Simulation summary

TiMoCu [F-43m] by PBEsol → volume 17.2 Å³/atom
HfZrTi<sub>2</sub>W<sub>8</sub> [P3m1], (0001) plane strained biaxially by -2.4% by r2SCAN → volume 17.3 Å³/atom
GeSi<sub>3</sub> [R3m], (0001) plane strained biaxially by +1.5% by GFN1-xTB (tight binding) → volume 23.0 Å³/atom
ZrNbN<sub>2</sub> [P4/mmm], (110) plane strained biaxially by -2.4% by PBE → volume 11.0 Å³/atom